- CoCrFeO4 [Imma]: rigid-ion Morse (force field) (remark: not the ground state) energy of mixing ΔE_mix (reference states: CoFe₂O₄ and CoCr₂O₄, both in space group Fd-3m) 0.651 meV/atom